1. hexagonal diamond tin: GFN1-xTB (tight binding) lowest optical phonon at the zone centre (negative if imaginary) 22.50 cm⁻¹
2. ordered Cd$_{0.6}$Zn$_{0.4}$Se$_{0.6}$S$_{0.2}$Te$_{0.2}$ [Cm], uniaxial [010] strain of +2%, laterally clamped: HSE calculated smallest direct gap 1.362 eV, energy relative to the unstrained cell 2.673 meV/atom, uniaxial stress, positive in tension 1.571 GPa
3. VTiGe$_{4}$ [C2/m]: r²SCAN lowest optical phonon at the zone centre (negative if imaginary) 113.6 cm⁻¹
4. cubic zinc(II) sulfide, uniaxial strain ε = -3% along [001]: r²SCAN energy relative to the unstrained cell 3.328 meV/atom, uniaxial stress, positive in tension -1.679 GPa
5. Cs$_{2}$MgH$_{4}$ [I4/mmm], uniaxial strain ε = +1.6% along [100]: AM05 energy relative to the unstrained cell 0.526 meV/atom, uniaxial stress, positive in tension 0.523 GPa
6. MgRu$_{2}$Ge$_{2}$ [I4/mmm]: HSE bulk modulus 145 GPa
7. BaLi4As2 [R-3m]: GGA-PBEsol elastic Debye temperature 342.3 K
8. Zr$_{4}$RuPd [P4/mmm]: SevenNet-0 (machine-learned potential) energy of formation -0.42 eV/atom
9. C11b Cr$_{2}$Al [I4/mmm], uniaxial strain ε = +1% along [100]: HSE12 (remark: without LO-TO splitting) top optical phonon 450 cm-1
10. SbSe [P$\bar{3}$m1]: optPBE-vdW volume 29.2 Å³/atom
11. cinnabar-type mercuric selenide: WC calculated smallest direct gap 0.659 eV; vs experimental value: HgSe (F-43m): band gap = 0.0 eV (zero-gap material)
12. ScZrRu$_{2}$ [P4/mmm]: LDA density of states within about 0.2 eV of the Fermi level 0.365 states/eV per atom, mean Fermi velocity 7.051 10⁵ m/s
13. BeCd$_{2}$SeTe$_{2}$ [Imm2]: r²SCAN static permittivity 11.1
14. TiW [Amm2]: GGA-PBEsol electron-phonon coupling constant λ 0.611, electrons' mean free path at 300 K 3.393 nm
15. ordered FeTaTe$_{2.5}$Se$_{0.5}$ [Pm]: r²SCAN+D3(BJ) energy of formation -0.35 eV/atom
16. alpha-lithium iodate, at 2.5 GPa: HSE calculated smallest direct gap 4.991 eV
17. GeH$_{3}$Cl (germyl chloride) [Cmc2$_{1}$], at 3 GPa: r²SCAN+D3(BJ) lowest optical phonon at the zone centre (negative if imaginary) 60.36 cm⁻¹
18. BeO (beryllia) [P4$_{2}$/mnm], ε$_{biax}$ = -1.2% in the (100) plane: r²SCAN (remark: without LO-TO splitting) top optical phonon 1005 cm-1; vs experimental value: unstrained BeO (bromellite, P63mc): highest zone-centre phonon = 1097 cm⁻¹ (Raman)
19. ordered Sr$_{0.5}$Ca$_{0.5}$Al$_{2}$PtPb [Amm2]: HSE calculated band gap 0.00 eV
20. Y$_{3}$Ru$_{2}$Cd [P4/mmm], at the lattice parameters of Y$_{3}$Ru$_{2}$In: GGA-PBEsol mean distance to the nearest neighbour 2.956 Å, mean distance from the Cd site to its 14 nearest neighbours 3.350 Å
21. BeO2 [Pa-3]: HLE16 mean electronic relative permittivity 3.317, long-wavelength refractive index (mean over directions) 1.821, birefringence (extraordinary less ordinary index) 0.000
22. Hg$_{2}$SnPbAs$_{4}$ [I$\bar{4}$2m]: SevenNet-0 (machine-learned potential) bulk modulus 41 GPa
23. V2Pt3Zn [P4/mmm], -0.75% uniaxial strain along [001]: PBEsol+DMFT calculated band gap 0.00 eV
24. Sc$_{4}$IrAu [P4/mmm]: r²SCAN density of states within about 0.2 eV of the Fermi level 1.333 states/eV per atom
25. ordered Ge$_{0.75}$Si$_{0.25}$ [P$\bar{4}$m2], at 6 GPa: GGA-PBEsol (remark: doubtful) mean electron mass 0.38 m_e
26. AlBP$_{2}$ [P$\bar{4}$m2], at 4 GPa: HSE calculated smallest direct gap 1.481 eV
27. LaZn$_{3}$Ga [I4mm]: r²SCAN+rVV10 density of states within about 0.2 eV of the Fermi level 0.373 states/eV per atom
28. NaAgAu$_{2}$Se$_{2}$ [C2/m]: r²SCAN hole mass (harmonic mean over directions) 0.568 m_e
29. SrAl$_{2}$C$_{2}$ [P$\bar{3}$m1]: RPA@r²SCAN energy of formation -0.29 eV/atom
30. NaHClBr [Cm], ε$_{biax}$ = +1.5% in the (100) plane: GGA-PBEsol calculated smallest direct gap 4.645 eV
31. ZnSn$_{2}$O$_{5}$ [Cmcm]: LDA (remark: doubtful: it includes the strain energy of another functional's geometry) energy of formation -1.72 eV/atom
32. NaClF2 [R-3m]: GGA-PBEsol energy of formation -1.65 eV/atom